Simulation summary

Calculations on SrPd4Pt (space group Cmmm) with r2SCAN yield a field gradient Vzz (Sr) of 4.95 ×10²¹ V/m², a field gradient's asymmetry (Sr) of 0.07, a quadrupole coupling size (Sr) of 36.5 MHz and a highest NQR line (Sr) of 6.08 MHz.
Calculations on monoclinic K₂Li₃FeO₄ (space group P2₁/c, monoclinic) with r²SCAN+U yield a net moment of 0.00 μB per atom.
With r2SCAN, we obtain for rhombohedral Mg₃ZrCo₈ (space group R3m, rhombohedral) a states at the Fermi level of 0.87 per eV per atom.
Calculations on orthorhombic Nb₃Ni (space group Cmmm, orthorhombic) with r2SCAN yield a mean Bader basin volume (Nb) of 16.7 Å³ and a mean Bader basin volume (Ni) of 14.2 Å³.